Formula  Symmetry  Case  Functional  D(E) averaged from about 0.2 eV below to about 0.2 eV above E$_{F}$ [states/eV per atom]
Mo2ReS6  No. 8  ultrathin sheet, 2-layer stack  PBE+D3(BJ)  0.506